{"compound": "GdWO4", "space_group": "Cmmm", "method": "DFT (r2SCAN)", "volume per atom [Å³ per atom]": 13.4}